| Compound | Case | Method | Remark | avg. Bader charge (bonded Si neighbors, pre-kick) [e] |
|---|---|---|---|---|
| Si(111), with one H on each top Si atom | recoil ejection of H from the surface, kick 50° from the outward normal at a random open azimuth to the H atom, which has 1 H-Si bond to the surface and is outermost, 1.15 nm² cell at 0 K | r2SCAN | Bader's method divides the host's own bonds unreliably | 0.66 |